Compound  Symmetry  Case  Method  Remark  Result
SrPb3O4  Cmmm  -  r2SCAN meta-GGA  doubtful: the gap is so narrow that the bands may be inverted  hole effective mass mh* harmonically averaged over directions 0.097 m_e
Sn2Pb2SeTe3  C2/m  (100) surface, d_slab = 14.5 Å  BEEF-vdW  doubtful: it includes the strain energy of another functional's geometry  specific surface energy 0.32 J/m2
SiTe  Cmc21  -  MACE-MPA-0+D3(BJ) (machine-learned potential)  -  incompressibility 28 GPa
FeBaO6I  P312  (11-20) surface, d_slab = 5.2 Å  HSE06 hybrid DFT  not the ground state; doubtful: the cell isn't fully relaxed  total magnetic moment per atom 0.11 Bohr magnetons per atom
GaTi4C2  Cmcm  neutral Ga_{Ti} center (14-fold site), 42-site supercell, all Δμ = 0 relative to the elemental phases  DFT-LDA  doubtful: it includes the strain energy of another functional's geometry  formation enthalpy 1.83 eV
Hf2Pt2InSb  Fdd2  neutral Li interstitial, 24-atom cell, from the pure elements  DFT (PBEsol)  -  formation enthalpy 0.42 eV
Ga3In5As5Sb3  Cm  neutral As_{Ga} center (site 2 of 3), 48-atom simulation cell  DFT (PBEsol)  -  theoretical energy gap between occupied and unoccupied states 0.000 eV
ordered Ga0.8Al0.2N  Imm2  O_{N} center (next to 4 Ga), on 1 of 25 sublattice sites  r2SCAN meta-GGA  -  lattice parameter along the a axis 3.171 Å; b-axis lattice constant 15.87 Å; cell parameter along the c axis 4.482 Å; mean distance between the dopant and its 4 nearest neighbours 2.019 Å; volume change per atom 0.870 %
VMoC2  P-3m1  -  r2SCAN meta-GGA  -  formation energy from the elements -0.15 eV per atom
W2TiMoTe8  P-6m2  neutral Te vacancy (site 4 of 4), 36-atom cell, from the pure elements  r2SCAN+rVV10  -  formation enthalpy 0.47 eV
Ga2Sr3As4  C2/c  neutral V_{As} center (site 2 of 2), 36-atom simulation cell  r2SCAN meta-GGA  -  maximum displacement of a host atom from its unrelaxed position 0.347 Å
Hg5BeTe6  Cm  (010) surface, d_slab = 6.7 Å  HSEsol  -  theoretical minimum direct band gap 1.669 eV
AlPd3Pt4  I4/mmm  neutral V_{Pd} center (next to 4 Al and 8 Pt), 32-atom simulation cell  r2SCAN meta-GGA  -  average outward relaxation of the first-neighbor shell around the defect -0.074 Å; maximum displacement of a host atom from its unrelaxed position 0.083 Å
Cd5OS4  I-4m2  -  HSE06 hybrid DFT  -  volume 23.3 Å^3/atom
Ti3SnO8  P2  P substituting for O (site 2 of 4), 1 in 16  HSE06 hybrid DFT  -  theoretical largest spacing between adjacent energy levels near the Fermi level 1.688 eV; theoretical energy gap between occupied and unoccupied states 0.000 eV
Sn2Mn  I4/mcm  Nb_{Mn} center, on 1 of 8 sublattice sites  r2SCAN+rVV10  -  electronic density of states near the Fermi level (within about 0.4 eV) 0.591 states/eV per atom; spin polarisation of the electronic states near the Fermi level -21.47 %; total magnetic moment per cell 20.66 μ_B; max. atomic spin moment ms 3.569 μ_B